gaseous MnH(CO)5⁺, doublet, cation of: pentacarbonylhydridomanganese; ωB97X-D3(BJ); zero-point energy correction 1.334 eV
gaseous ReO(OMe)⁺, quartet, cation of: methoxooxorhenium; ωB97X-D3(BJ); zero-point energy correction 1.230 eV; lowest harmonic wavenumber ν̃_min 55 cm-1; highest ν_harm 3202 cm-1
gaseous GeH3(NH2)⁺, doublet, cation of: aminogermane; ωB97X-D3(BJ); zero-point energy correction 1.300 eV; lowest harmonic wavenumber ν̃_min 79 cm-1; highest ν_harm 3550 cm-1
gaseous ZrCl2(OMe)2⁺, doublet, cation of: dichlorodimethoxozirconium; ωB97X-D3(BJ); zero-point energy correction 2.250 eV